r2SCAN meta-GGA gives a V_In⁰ center (site 2 of 4) in In4Ga2PAs5 (P1, #1) (36-atom cell, μi = μi(pure element)) a formation energy E_f of 4.1 eV. HSE06 hybrid DFT predicts that Sc3ZnN (Cmcm) (remark: doubtful: it includes the strain energy of another functional's geometry) has an E_f of -1.0 eV per atom. TM gives a Sb_Ag center in hcp Ag (dopant: Sb, 2.08%) an electronic density of states near the Fermi level (within about 0.4 eV) of 0.276 states/eV per atom. r²SCAN+D3(BJ)+SOC gives a Na_i⁰ center in KNa2Ag3P2 (R-3m, #166) (32-atom cell, μi = μi(pure element)) a formation energy E_f of 1.1 eV. HSE06 hybrid DFT predicts that the (010) surface of K2CaSn2S4 (C2/m) (4.0 Å film) has a calculated electronic band gap of 2.2 eV. HSE12 gives ThSe2Cl2 (C2/m, #12) a calculated direct band gap of 2.367 eV. r2SCAN meta-GGA predicts that Mg2GeO4 (R-3, #148) has an E_f of -2.5 eV per atom. optPBE-vdW predicts that Sc3RuPt2 (110) (P4/mmm, #123) (4.6 Å thick) (remark: doubtful) has an electronic density of states near the Fermi level (within about 0.2 eV) of 0.692 states/eV per atom.